Computed values

| formula | space group | case | functional | result |
|---|---|---|---|---|
| BaCoSi2 | Pmmn | - | r²SCAN | compression modulus 77 GPa |
| Rh7Ru5 | Cmmm | - | r2SCAN+rVV10 | ρ 12.56 g/cm3; formation energy ΔEcp relative to the most competing phases 31 meV/atom; cohesive energy of the solid 6.16 eV atom⁻¹; DOS(EF) 0.89 per eV per atom |
| H6KRuY | F-43m | - | evGW0 from r2SCAN | Eg^dir (evGW₀) 4.00 eV |
| BiSc3Te2 | R-3m | - | r²SCAN | compression modulus 66 GPa |
| Ta5Te2(0 0 1) slab | I4/mmm | - | r2SCAN+rVV10 | surface energy σ 0.27 J m-2 |
| As4GeTe7 | P-3m1 | - | r²SCAN | compression modulus 27 GPa |
| Ca24Mg7SnO32 | Fmmm | - | r2SCAN0 | theoretical energy gap 4.00 eV |
| Al5FeMn4 | P4/mmm | - | r²SCAN | lowest antisite pair formation energy -0.22 eV |
| Si2Zr3 | P4/mbm | - | PBEsol | shear modulus G 94 GPa; Young modulus 230 GPa |
| Ag2InGaTe4 | I-4 | neutral Ag vacancy | r²SCAN | net magnetic moment of the vacancy supercell relative to the pristine supercell 0.00 Bohr magnetons |
| cubic spinel In2O4Zn | - | ion: Cu, by: interstitial, directions: 1 | r2SCAN (on a learned potential's structures, which DFT didn't relax again where its forces were small, with any size correction from that potential's own relaxations) | diffusion barrier of interstitial copper along the most favourable path 0.311 eV |
| CdCl8Tl2 | C2/m | orbitals: Cd Cl Tl | r2SCAN+rVV10 | Tl p-orbital character of the VBM in the freestanding monolayer 0.00 %; Cd s-projected share of the lowest unoccupied states of the isolated monolayer 1 %; Cd d-orbital contribution to the CBM of an isolated layer 0.00 %; Cl s-projected share of the lowest unoccupied states of the isolated monolayer 4 %; Cl p contribution to the monolayer conduction band minimum 48 %; Tl s-projected share of the lowest unoccupied states of the isolated monolayer 45 % |
| HgRb2Se2 | Ibam | - | r2SCAN+rVV10 | formation energy per atom -0.99 eV atom⁻¹ |
| Ge2NbTi2 | P4/mbm | - | r²SCAN | compression modulus 156 GPa |
| Cd7Ga8MgP8S8 | P1 | - | r2SCANh | volume 22.3 A^3/atom |
| BaCu2Sb2(1 1 0) slab | P4/nmm | - | r²SCAN | electron work function 3.61 eV |